DFT results

Compound & Space group & System & Functional & Remark & Result \\
\hline
phosphosilicate glass with one P to eight Si (modelled as Si32P4O74) & - & reaction Si-O + H2O → Si-OH + H-O of one molecule with one Si-O bond, at one 1.63 Å bond picked for a low transition state, with the attacked Si bonded to 4 O, and the leaving O to 2 Si at an angle of 126° to the bond & PBE0-D3(BJ) on r2SCAN+rVV10 geometries & the same calculation in r2SCAN+rVV10 missed its lab check on reaction energies; the glass is a bond-switching model & overall reaction energy from the free gas molecule and guest-free glass to the product (negative if downhill) -0.47 eV \\
gas-phase dissociation SiHEt2 → SiHEt + C2H5 & - & - & B2GP-PLYP-D3(BJ)//ωB97X-D3(BJ) & not checked against measurements & bond strength (BDE, 0 K) 2.61 eV \\
α-quartz silicon dioxide & P3_221 & N-for-O substitution next to a S-for-O substitution, defect charge of -1 & DFT-r2SCAN & such values missed their lab check & initial-state ΔE_B(O 1s) w.r.t. perfect crystal (one atom at r = 3.8 Å from defect center, higher-valued of 2 site types at this r) -0.70 eV; initial-state chemical shift of the oxygen 1s binding energy for one atom 3.9 Å from the centre of the defect, referenced to the perfect lattice -1.27 eV; initial-state chemical shift of the oxygen 1s binding energy for one atom 4.2 Å from the centre of the defect, referenced to the perfect lattice -1.28 eV; initial-state chemical shift of the oxygen 1s binding energy for one atom 4.4 Å from the centre of the defect, referenced to the perfect lattice -0.62 eV; initial-state chemical shift of the oxygen 1s binding energy for one atom 4.6 Å from the centre of the defect, referenced to the perfect lattice -0.62 eV \\
formation of PH3 and GaF(OH)2(H2O) from HF and Ga(OH)2(PH2)(H2O) in aqueous solution & - & un-ionized molecules at 1 M in pure water, without explicit solvation & ωB97M-V/SMD//B3LYP-D4 & checked against only a few measurements; the continuum hydrates HF too weakly & Gibbs free energy of reaction at 25 °C -60.4 kJ mol⁻¹; electronic reaction energy -50.4 kJ mol⁻¹ \\